Calculations on neutral interstitial cesium in double perovskite InNaCs₂Br₆ (30-atom host supercell, chemical potentials taken from the elemental phases) with HSE06 (remark: doubtful: it includes the strain energy of another functional's geometry) yield a defect formation energy of 0.30 eV.
With LDA, we obtain for neutral gallium on the antimony site in ordered In₀.₆Ga₀.₄P₀.₈Sb₀.₂ in P1 (40-atom host supercell, chemical potentials taken from the elemental phases) (remark: doubtful: it includes the strain energy of another functional's geometry) a defect formation energy of 1.50 eV.
Calculations on the (1 1 1) MnRb₂I₆ surface in Fm-3m (d_slab = 19.2 Å) with mTASK yield a highest spin magnetic moment among all atomic sites of 4.014 Bohr magnetons.
Calculations on the (1 1 0) RhKCs₂F₆ surface in Fm-3m (d_slab = 6.4 Å) with SevenNet-l3i5 (machine-learned potential) yield an E_surf of 0.28 J m-2.
Calculations on neutral hafnium on the sulfur site (next to 3 Hf and 3 Sc) in HfSc₃C₂S₂ in P3m1 (32-site supercell) with r2SCAN yield a mean radial shift ⟨Δr⟩ of the defect's first neighbours (negative if inward) of 0.109 Å and a maximum atomic displacement in the host lattice of 0.147 Å.
With SevenNet-l3i5 (machine-learned potential), we obtain for AgZr₂Sc₂ in I4/mmm a formation energy from the elements of -0.15 eV/atom.
With PBEsol, we obtain for ordered Hf₅Zn₂Al₀.₅Ga₀.₅ in Cmmm (remark: doubtful: it relaxed to a cell whose proportions differ from the given one's by over 8%) a bulk modulus B of 117 GPa.
With optPBE-vdW, we obtain for the (1 0 0) Ag₃AsS₄ surface in I-42m (d_slab = 14.1 Å) (remark: doubtful: it includes the strain energy of another functional's geometry) an E_surf of 0.42 J m-2.
With HSE06, we obtain for the (11-20) BiCdCsBr₆ surface in P312 (d_slab = 10.9 Å) an E_surf of 0.12 J m-2.
With r2SCAN, we obtain for lead substituting for tin (6-fold site) in Sn₄PdIr₂ in R-3m (on 1 of 16 sublattice sites) a lattice constant a of 4.217 Å, a lattice parameter c of 28.25 Å, an average distance from the dopant site to its 6 nearest neighbors of 2.858 Å and an atomic volume change ΔΩ/Ω0 of 0.601 %.
Calculations on a neutral Mg-on-Cd antisite in MgCdS2 in Pmc21 (32-atom cell) with PBEsol yield a calculated maximum bandgap in the neighbourhood of the Fermi energy of 2.237 eV and a calculated gap between the highest occupied and lowest unoccupied levels of 2.237 eV.
With HSE06, we obtain for silver substituting for palladium in δ-Al₃Pd₂ (Ag doping level: 5.56%) an electronic DOS in a window of about ±0.4 eV centered on the Fermi energy of 0.203 states/eV per atom.